## a-Si$_3$N$_4$ with 4.3 NH$_2$/nm² and 4.3 NH/nm², reaction N-H* + WF6 → N-WF5* + HF, supercell area 1.16 nm², p$_{gas}$ = 10 Pa
transition-state theory on HSE06-D3(BJ)//r²SCAN+rVV10 results
remark: r2SCAN+rVV10 missed its lab check on sticking probabilities; its edge-sharing tetrahedra may be unusually reactive; one patch of a glass that a learned potential made; the saddle may be that of another motion; the slab has a lower form
decadic logarithm of the reverse reaction rate constant, k in s⁻¹, at 250 °C: 12.3
base-10 logarithm of the reactive sticking coefficient, 250 °C: 0.0

## NH$_2$/NH$_3$-terminated AlN(0001) (3:1, one adsorbate on each top Al atom), C atom (in C4HF5; bonded to F and 2 C, and to N of the surface) of reacted hexafluorobutadiene (split into C4HF5 (with H from the slab, on N) and F (with no bond to the surface)), surface coverage 1.00 nm⁻²
r²SCAN+rVV10 results
remark: the slab has an unscreened polarization field; other products may be lower
r(C-F): 1.46 Å
shortest C–C bond length: 1.51 Å
maximum C–C bond length: 1.60 Å
adsorbate–surface C–N bond length: 1.40 Å
vertical offset Δz from the highest non-H atom of the pre-adsorption surface: 1.3 Å